According to GGA-PBE, Cu3CSe (Amm2) (-1.6% uniaxial strain along [010]) has a lattice constant a of 3.996 Å, a lattice constant b of 6.036 Å, a lattice constant c of 5.396 Å, a density of 7.185 g/cm³, a mean distance to the nearest neighbour of 2.118 Å and a shortest distance from Cu to its first shell of neighbours of 2.018 Å. According to GGA-PBEsol, Cu2InGaSe4 (I-4) (+3% uniaxial strain along [001]) has a lattice constant a of 5.609 Å, a lattice constant c of 11.72 Å, a density of 5.653 g/cm³, a mean distance to the nearest neighbour of 2.434 Å, a shortest distance from In to its first shell of neighbours of 2.611 Å and a longest distance from In to its first shell of neighbours of 2.611 Å. At the r2SCAN meta-GGA level, tetragonal AgTe₂Se (I4/mmm) (-3% uniaxial deformation along [001]) shows a lattice constant a of 5.868 Å, a lattice constant c of 5.953 Å, a density of 7.161 g/cm³, a mean distance to the nearest neighbour of 2.934 Å, a shortest distance from Te to its first shell of neighbours of 2.934 Å and a longest distance from Te to its first shell of neighbours of 2.977 Å. At the GGA-PBEsol level, tetragonal Pb₂HfTiO₆ (P4/mmm) (at 6 GPa) shows a lattice constant a of 3.994 Å, a lattice constant c of 7.906 Å, a density of 9.702 g/cm³, a mean distance to the nearest neighbour of 2.117 Å, a shortest distance from Pb to its first shell of neighbours of 2.748 Å and a longest distance from Pb to its first shell of neighbours of 2.872 Å.